{"formula": "WHfBa2O7", "sg": "Ama2", "xc": "r²SCAN+rVV10", "volume [Å³ per atom]": 14.4}
{"formula": "VAlO4", "sg": "C2221", "xc": "r2SCAN", "volume [Å³ per atom]": 20.3}